Simulation summary

| crystal | symmetry | system | functional | remark | result |
|---|---|---|---|---|---|
| Cs2LiCrH6 | P-3m1 | spins alternating (10-10) planes | hybrid DFT (HSE06) | - | max. atomic spin moment ms 2.120 μB |
| SrAuTeF | P4/nmm | - | hybrid DFT (HSE06) | - | enthalpy of formation -2.0 eV per atom |
| trigonal PbSe6Sr5 | P-31m, no. 162 | - | DFT (PBEsol) | - | single-crystal elastic constant C13 26.26 GPa; single-crystal elastic constant C33 95.65 GPa; single-crystal elastic constant C44 30.55 GPa; ν_VRH 0.263; vL (polycrystal) 3.933 km s⁻¹; vt (polycrystal) 2.231 km s⁻¹ |
| rhombohedral BaGeRhSr | R3m, no. 160 | - | SCAN | doubtful | average vF 2.363 10⁵ m/s |
| 2H-vanadium(IV) sulfide | - | +2.4% shear strain between [1-100] and [0001] | rev-vdW-DF2 | - | density of states within about 0.2 eV of the Fermi energy 0.564 states/eV per atom; spin polarisation near the Fermi level -34.82 %; max. atomic spin moment ms 0.700 μB; E_strained − E_unstrained 0.332 meV/atom; σ_shear 0.249 GPa |
| trigonal Ga5In3S3Se5 | P3m1, no. 156 | - | rev-vdW-DF2 | - | average electron effective mass 0.11 m₀ |
| CaReF6 | R-3m | - | SevenNet-0 (machine-learned potential) | doubtful: the cell is unstable against strain in DFT | single-crystal elastic constant C11 -375.1 GPa; single-crystal elastic constant C12 543.6 GPa; single-crystal elastic constant C13 44.07 GPa; single-crystal elastic constant C33 88.12 GPa; single-crystal elastic constant C44 -213.1 GPa |
| tetragonal Fe5Ti4Zr | P4/mmm, no. 123 | at 6 GPa | DFT (r2SCAN) | - | average volume per atom 13 A^3/atom |